Computed values

SG4 run on Zr-Pd-Ag compound ZrPd5Ag2 (I4/mmm), neutral interstitial hydrogen atom, 32 atoms per supercell finished: DOS near EF (about ±0.4 eV) = 0.366 states/eV per atom
SG4 run on SrPdAuSn2 (Cmme) finished: DOS near EF (about ±0.4 eV) = 0.433 states/eV per atom
HSE06 run on nickel gold telluride (Ni3Au3Te8) (R-3m), bismuth-for-gold substitution (6-fold site), sublattice concentration 1/6 finished: DOS near EF (about ±0.4 eV) = 0.443 states/eV per atom
BEEF-vdW run on Sr2Zn4Ga3Ge (C222) finished: DOS near EF (about ±0.4 eV) = 0.361 states/eV per atom